Calculated properties

At the DFT (PBEsol) level, LaCuSnS3 in P21/m shows a ρ_calc of 5.071 g/cm^3, an average nearest-neighbor distance ⟨d_NN⟩ of 2.466 angstrom, an a-axis lattice constant of 4.036 angstrom, a unit-cell parameter b of 10.78 angstrom, a unit-cell parameter c of 6.597 angstrom and an angle β between the conventional lattice vectors a and c of 107.7 deg.